monoclinic Zr4AsSe2S3 (C2/m, No. 12)
functional: HSE06
theoretical band gap: 0.00 eV

orthorhombic RbMgAuTe2 (Cmme, No. 67)
functional: MACE-MPA-0 (machine-learned potential)
volume: 35.7 Å³/atom